DFT results

Au in Fm-3m, cubic, Cu solute atom at an Au lattice site, coherent TB on (111), by r2SCAN (VASP) (remark: this method missed its lab check; no larger than its uncertainty) → change in fault energy per 1% of sites, estimated for a dilute random solid solution -0.1 mJ/m²